Calculated properties

Compound  System  Theory  Remark  Result
Ga-Zn-O in the amorphous phase (Ga:Zn at. ratio 1:1)  O atom (bonded to 2 Ga and 1 Zn; 3.47 Å from the defect) at interstitial H (charge +1; as a hydroxyl; nearest metals Ga at 2.4 Å, Zn at 2.6 Å, Ga at 2.7 Å, Zn at 2.9 Å and Ga at 3.1 Å)  HSE06 on r2SCAN geometries  such values missed their lab check; a learned potential made the glass  quadrupole coupling C_Q of ¹⁷O 4.70 MHz
amorphous In-Zn oxide (In:Zn = 1:5)  O atom (bonded to 4 Zn; 3.33 Å from the defect) at an O vacancy (charge +2; the missing O was bonded to 4 Zn; nearest metals Zn at 2.0 Å, Zn at 2.1 Å, Zn at 2.3 Å, Zn at 2.5 Å and Zn at 3.3 Å)  DFT (r2SCAN)  such values missed their lab check; a learned potential made the glass; includes a lasting rearrangement of the glass; the sign means little, as η is near 1  quadrupole coupling C_Q of ¹⁷O 2.88 MHz; field-gradient asymmetry η 1
In-Zn-O in the amorphous phase (In:Zn at. ratio 2:1)  O atom (bonded to 3 In; 2.63 Å from the defect) at an O vacancy (charge 0; the missing O was bonded to 4 In; nearest metals In at 1.7 Å, In at 2.4 Å, In at 2.5 Å, In at 2.8 Å and Zn at 3.7 Å)  DFT (r2SCAN)  such values missed their lab check; a learned potential made the glass; includes a lasting rearrangement of the glass  quadrupole coupling C_Q of ¹⁷O 4.92 MHz; field-gradient asymmetry η 0.06
amorphous In-Ga-Zn-O (In:Ga:Zn = 5:1:3)  O atom (bonded to 1 In and 3 Zn; 2.91 Å from the defect) at interstitial H (charge -1; as a hydroxyl; nearest metals Zn at 2.5 Å, Zn at 2.8 Å, In at 2.8 Å, In at 2.8 Å and Zn at 2.8 Å)  HSE06 on r2SCAN geometries  such values missed their lab check; a learned potential made the glass; it may ionize in a larger cell; metals trap two of the electrons, and in HSE06 such forms are almost never as stable as charge +1; includes a lasting rearrangement of the glass  quadrupole coupling C_Q of ¹⁷O 2.02 MHz